DFT results

Task: estimate the r2SCAN on r2SCAN+rVV10 geometries result for HfS2 in space group P-3m1 doped to 6.2×10²⁰ cm⁻³ with As on the S sublattice (2.08% of sites) (bulk layered crystal, periodic array of neutral dopants, at the undoped r2SCAN+rVV10 lattice, no spin-orbit coupling) (remark: not checked against measurements; the valence band edge is ill-defined).
Answer: calculated ⟨EIB⟩ − EV of the lowest minority-spin gap impurity band 0.10 eV, calculated EIB,bottom − EV for the lowest minority-spin impurity band in the gap 0.02 eV, calculated top of the lowest impurity band in the minority-spin channel in the band gap, measured from the valence band maximum 0.25 eV, filling fraction of the lowest-lying minority-spin impurity band within the gap 100 %, localization on As of the lowest minority-spin impurity band in the gap 26 % and contribution of the neighbors of As to the lowest minority-spin impurity band in the gap 16 %